r²SCAN+rVV10 run on C15 ZrFe2 (Fd-3m) finished: magnetic moment per atom = 1.13 Bohr magnetons per atom; vs measured: saturation moment per atom = 1.03 μB (MgCu2 type)